formula  space group  theory  result  expt.
Mg-Hf-Pt-Zn compound MgHfPtZn  F-43m  PET-OMat-S (machine-learned potential)  polycrystalline shear modulus in the Voigt-Reuss-Hill approximation 46.03 GPa; E_Hill 122.8 GPa; elastic stiffness constant C11 154.7 GPa; elastic stiffness constant C12 108.0 GPa; elastic stiffness constant C44 72.33 GPa; Poisson's ratio (Hill) 0.334  -
beryllia (BeO)  P6_3/m  PET-OMAD-S (machine-learned potential)  polycrystalline shear modulus in the Voigt-Reuss-Hill approximation 95.27 GPa; E_Hill 240.7 GPa; E − E(P42/mnm) 53.14 meV/atom; Poisson's ratio (Hill) 0.263; polycrystalline longitudinal elastic wave velocity vl 10.79 km/s; isotropic aggregate VS 6.114 km/s  BeO (P63mc): Poisson's ratio 0.25 (ceramic, typical value), longitudinal speed of sound 12.16 km/s (298 K), transverse speed of sound 7.3 km/s; BeO (hexagonal, P63mc): Young's modulus 386 GPa (293 K); BeO (wurtzite, P63mc): shear modulus 165.33 GPa (298 K, Hill average from single-crystal constants, ultrasonic pulse)
LaZnSi  Pmmm  PET-MAD-S 1.6 (machine-learned potential)  polycrystalline shear modulus in the Voigt-Reuss-Hill approximation 35.72 GPa; E_Hill 90.31 GPa; Poisson's ratio (Hill) 0.264; polycrystalline longitudinal elastic wave velocity vl 4.413 km/s; isotropic aggregate VS 2.499 km/s; θD^el 293.1 K  -
aluminum selenide (Al2Se5)  I4/m  DFT (LDA)  polycrystalline shear modulus in the Voigt-Reuss-Hill approximation 25.43 GPa; E_Hill 59.48 GPa; elastic stiffness constant C11 63.59 GPa; elastic stiffness constant C12 -4.33 GPa; elastic stiffness constant C13 16.52 GPa; elastic stiffness constant C33 104.2 GPa  -
CaInGeH  P3m1  DFT (PBEsol)  polycrystalline shear modulus in the Voigt-Reuss-Hill approximation 31.88 GPa; E_Hill 78.17 GPa; elastic stiffness constant C11 118.0 GPa; elastic stiffness constant C12 39.27 GPa; elastic stiffness constant C13 22.64 GPa  -
Cd2YSbO6  R3  MACE-MPA-0 (machine-learned potential)  polycrystalline shear modulus in the Voigt-Reuss-Hill approximation 59.00 GPa; E_Hill 155.1 GPa; elastic stiffness constant C11 247.7 GPa; elastic stiffness constant C12 121.7 GPa; elastic stiffness constant C13 96.85 GPa; elastic stiffness constant C33 165.6 GPa  -
Zr-Ga compound ZrGa7  Fm-3m  PET-MAD-S 1.6 (machine-learned potential)  polycrystalline shear modulus in the Voigt-Reuss-Hill approximation 29.74 GPa; E_Hill 79.64 GPa; elastic stiffness constant C11 122.6 GPa; elastic stiffness constant C12 62.33 GPa; elastic stiffness constant C44 29.48 GPa; Poisson's ratio (Hill) 0.339  -
Ni-Cu-In compound Ni2CuIn  I4/mmm  PET-OMat-S (machine-learned potential)  polycrystalline shear modulus in the Voigt-Reuss-Hill approximation 56.42 GPa; E_Hill 149.6 GPa; elastic stiffness constant C11 205.4 GPa; elastic stiffness constant C12 99.66 GPa; elastic stiffness constant C13 124.3 GPa; elastic stiffness constant C33 181.6 GPa  -